Simulation summary

* Cd3Se2S [P3m1]: G₀W₀@r2SCAN (with r2SCAN's spin-orbit coupling added) computed least direct gap by G0W0 with spin-orbit coupling 1.70 eV, computed excess of the least direct gap over the band gap by G0W0 with spin-orbit coupling 0.00 eV
* rhombohedral Mn₁₂Ge₅ [R32]: r2SCAN meta-GGA energy of formation -0.14 eV/atom
* monoclinic BeSc₂Si [P2₁/m]: r2SCAN meta-GGA energy of formation -0.53 eV/atom
* monoclinic Sn₂Zn₂SbP₃ [C2]: HSE06, with r2SCAN's spin-orbit correction computed band gap in the cell 1.00 eV
* monoclinic Sr₃Si₂As₄ [C2/c]: a photovoltaic cell's simulation (drift-diffusion, with HSE06's gap and AMSET on r2SCAN's bands) cell efficiency under the lamp 13.7 %, fill factor under the lamp 71 %, short-circuit current per watt under the lamp 350 mA/W, open-circuit voltage under the lamp 0.55 V
* cubic Ta₄Ba₃O₁₂ [Im-3m]: HSE06 hybrid DFT computed band gap 0.00 eV
* Ti6In2O [C2/m]: r2SCAN meta-GGA bulk modulus 118 GPa
* orthorhombic Ga₃Co₂La₃ [Cmcm]: r2SCAN meta-GGA bulk modulus 54 GPa
* NaTl2InF6 [Fm-3m]: r2SCAN meta-GGA net moment 0.00 μB/atom
* scheelite ZrGeO₄: r2SCAN meta-GGA energy of formation -2.80 eV/atom
* tetragonal In₅IrTb [P4/mmm]: r2SCAN meta-GGA volume 22.9 Å³/atom
* orthorhombic Re₃Ti [Immm]: PBEsol+DMFT at 600 K with a fixed double counting, paramagnetic paramagnet's gap by DMFT 0.0 eV, mass enhancement by DMFT 1.02, electronic heat capacity coefficient γ by DMFT, per formula unit 6.6 mJ/(mol K²), instantaneous local moment by DMFT 1.561 μB, lasting local moment by DMFT 0.01 μB
* quartz-type BPO₄: derived from the RPA on the volume (on r2SCAN's orbitals) density by the RPA 3.106 g/cm³; vs measured: density = 3.05 g/cm³ (quartz type, sink-float)
* monoclinic Ti₆Zn₃Li₃O₁₆ [P2₁]: r2SCAN+U volume 10.5 Å³/atom
* orthorhombic IrMn₅ [Cmmm]: SCAN (remark: the magnetic order is undecided) net moment 0.48 μB/atom
* Cr3CAs [Cmcm]: r2SCAN meta-GGA energy of formation -0.11 eV/atom
* Hf2Ga [I4/mcm], (112) surface: r2SCAN meta-GGA work function 3.65 eV
* hexagonal GaNi₃Ta₂ [P6₃/mmc], (21-30) facet: r2SCAN meta-GGA surface energy 2.57 J/m2
* Ba3Ni7C2 [R-3m]: r2SCAN meta-GGA bulk modulus 86 GPa
* orthorhombic Mo₃ZrB₂C₂ [Amm2]: r2SCAN meta-GGA energy of formation -0.49 eV/atom
* rhombohedral BiAs [R3m]: r2SCAN+rVV10 energy of formation -0.05 eV/atom
* MgCo3O6 [C2/m]: the RPA on formation and cohesion (on r2SCAN's orbitals) (remark: from ferromagnetic hcp Co) formation energy by the RPA -1.49 eV per atom
* orthorhombic MnMoP [Pnma], (012) facet: r2SCAN meta-GGA surface energy 1.82 J/m2
* tetragonal CdAg₂GeTe₄ [I-4]: HSE06 hybrid DFT computed least direct gap 0.78 eV, computed band gap with spin-orbit coupling 0.54 eV
* half-Heusler RhTiSb: r2SCANh computed least direct gap 2.42 eV, density 8.04 g/cm³, energy above competing phases -310 meV/atom
* hexagonal AgRbTe [P6₃/mmc]: r2SCAN+rVV10 computed band gap 0.93 eV
* orthorhombic CdSr₂As₂ [Cmc2₁]: fully quasi-harmonic phonons in HSE06 (with r2SCAN's k-mesh correction) mean linear thermal expansion at 300 K in the full quasi-harmonic approximation by HSE06 15.6 10⁻⁶/K
* GdZnIn [P63/mmc]: r2SCAN meta-GGA density 8.15 g/cm³, energy above competing phases 30 meV/atom, cohesive energy 3.16 eV/atom, states at Fermi level 0.43 per eV per atom
* orthorhombic Cu₃NiLa₂ [Imm2]: r2SCAN meta-GGA net moment 0.00 μB/atom
* BaSn3O4 [P-62c]: HSE06 hybrid DFT volume 19.5 Å³/atom
* orthorhombic Co₆HfLaB₄ [Pmmm]: r2SCAN meta-GGA volume 10.8 Å³/atom
* cubic ordered In₀.₇₅Ga₀.₂₅As [P-43m]: r2SCAN+rVV10 energy of formation -0.09 eV/atom